DFT results

At the r²SCAN+rVV10 level, monoclinic MgWO<sub>4</sub>(11-1) covered by monoclinic TaON(11-1) shows a work of separation of 1.87 J/m^2, a minimum distance across the interface d<sub>min</sub> of 1.92 Å and an interfacial dipole of 0.274 eV.